Simulation summary

According to r²SCAN+rVV10, RhSnTe [P21/c] (remark: doubtful: the gap is so narrow that the bands may be inverted) has an effective mass of electrons of 0.35 m0.
According to r²SCAN, a neutral S vacancy (site 2 of 6) in CdZn5S6 [Cm] (24-atom cell) has a mean outward NN displacement Δr around the defect of -0.154 angstrom and a largest host-atom relaxation distance of 0.802 angstrom.
At the r²SCAN level, the S_{O} defect (2-fold site) in Sc2V2O7 [C2/m] (with 7.14% sulfur) shows a net spin magnetisation per cell of 4 μB and a maximum atom-resolved spin moment of 0.826 μB.
At the r²SCAN level, Mo3Si4Ge2 [C2] shows a 50th-percentile optical transition energy of 2.845 eV and an energy of mixing ΔE_mix (reference states: MoSi2 and MoGe2, both in space group P6222) of 26.89 meV/atom.